At the LDA level, CdSe [Fm-3m] (remark: doubtful: it includes the strain energy of another functional's geometry) shows a ΔE relative to the NiAs-type structure of -34.56 meV atom⁻¹. At the PET-OMAD-S (machine-learned potential) level, ScP [P-6m2] shows a ΔE relative to the NiAs-type structure of 201.1 meV atom⁻¹.